{"compound": "adlayer of TiCp on Al-terminated γ-TiAl(110)", "system": "1.83 nm² surface supercell", "method": "r2SCAN+rVV10//rev-vdW-DF2", "remark": "not checked against measurements; the energy of spin polarization is rev-vdW-DF2's; the slab's lower magnetic state isn't used", "mean formation energy per adsorbate (2.7 per nm², against Ti(s), CH4(g) and H2(g)) [eV]": 4.41}
{"compound": "an adlayer of HCOO on W(110)", "system": "1.14 nm² cell", "method": "rev-vdW-DF2", "remark": "a forced packing, past saturation", "mean formation energy per adsorbate (9.7 per nm², against H2O(g), CH4(g) and H2(g)) [eV]": 0.58, "mean formation energy per adsorbate (10.5 per nm², against H2O(g), CH4(g) and H2(g)) [eV]": 0.84, "mean formation energy per adsorbate (11.4 per nm², against H2O(g), CH4(g) and H2(g)) [eV]": 1.17}
{"compound": "B adatom layer on the (211) face of rhodium", "system": "1.07 nm² surface supercell", "method": "optB88-vdW//rev-vdW-DF2", "remark": "the surface itself rearranges; lies above a mixture of thinner and denser layers in rev-vdW-DF2", "mean formation energy per adsorbate (5.6 per nm², against BH3(g) and H2(g)) [eV]": -1.72, "mean formation energy per adsorbate (11.2 per nm², against BH3(g) and H2(g)) [eV]": -1.59}
{"compound": "CH-covered Mo(111)", "system": "1.2 nm² surface supercell", "method": "rev-vdW-DF2", "remark": "the surface itself rearranges; at best metastable in rev-vdW-DF2", "mean formation energy per adsorbate (10.0 per nm², against CH4(g) and H2(g)) [eV]": 0.80, "mean formation energy per adsorbate (10.8 per nm², against CH4(g) and H2(g)) [eV]": 0.91, "mean formation energy per adsorbate (11.6 per nm², against CH4(g) and H2(g)) [eV]": 0.99}